## Zn3MoN4 [Pmn21], wavelength: 355, thickness: 2000, diameter: 50, bias: 3, gap: HSE06, bands: semilocal, shift: -0.79
AMSET (on r2SCAN's bands) results
remark: with an input set by hand
photodiode electron mobility μ_n: 18.9 cm²/Vs

## Bi2AlSe2BrCl4 [P-1, triclinic]
AMSET (on r2SCAN's bands) results
photodiode electron mobility μ_n: 23.2 cm²/Vs
mobility μ_p of holes in the photodiode material: 4.9 cm²/Vs

## alpha-quartz-type boron arsenate
AMSET (on r2SCAN's bands) results
photodiode electron mobility μ_n: 85.1 cm²/Vs
mobility μ_p of holes in the photodiode material: 7.1 cm²/Vs

## SnSe2 (tin(IV) selenide) [Fdd2, orthorhombic], wavelength: 470, thickness: 400, diameter: 20, bias: 0.8, gap: HSE06, bands: semilocal, shift: -0.28
AMSET (on r2SCAN's bands) results
remark: with an input set by hand
photodiode electron mobility μ_n: 70.2 cm²/Vs
mobility μ_p of holes in the photodiode material: 0.4 cm²/Vs

## K2NiF4-type Ba2ZrO4, wavelength: 193, thickness: 2000, diameter: 50, bias: 3, gap: HSE06, bands: semilocal, electron mobility: 16
a device simulation on DFT inputs results
remark: with an input set by hand
photodiode electron mobility μ_n: 16.0 cm²/Vs

## Dy3GaO6 [Cmc21]
AMSET (on r2SCAN's bands) results
photodiode electron mobility μ_n: 75.2 cm²/Vs
mobility μ_p of holes in the photodiode material: 7.2 cm²/Vs

## Sc2MoO6 [P321, trigonal], wavelength: 248, thickness: 2000, diameter: 50, bias: 3, gap: HSE06, bands: semilocal
AMSET (on r2SCAN's bands) results
photodiode electron mobility μ_n: 9.6 cm²/Vs
mobility μ_p of holes in the photodiode material: 4.5 cm²/Vs

## RaNiS2 [Cmcm, orthorhombic]
AMSET (on r2SCAN+U's bands) results
photodiode electron mobility μ_n: 13.1 cm²/Vs
mobility μ_p of holes in the photodiode material: 1.4 cm²/Vs